With DD-PBE0 on HSE06 geometries, we obtain for Fe on Ga's site next to S on O's site in β-Ga2O3 (C2/m) (charge 0, spin 5/2, on the O site with 3 Ga at a mean 1.91 Å and the Ga site with 6 O at a mean 2.00 Å, about C1 symmetry) a summed spin population Σρ(Fe) of 4.26 electrons, a summed spin population Σρ(Ga) of 0.04 electrons, a summed spin population Σρ(O) of 0.56 electrons and a summed spin population Σρ(S) of 0.13 electrons.
With DD-PBE0 on HSE06 geometries, we obtain for iron on the silicon site in zinc-blende SiGe (ordered alloy, q = -2, S = 2, approximately Td symmetry) a summed spin population Σρ(Fe) of 3.64 electrons, a summed spin population Σρ(Ge) of 0.51 electrons and a summed spin population Σρ(Si) of -0.15 electrons.